At the AM05 level, Zr4NiIn intermetallic in P4/mcc, tetragonal (6 GPa) shows a volume of 19 Å³/atom.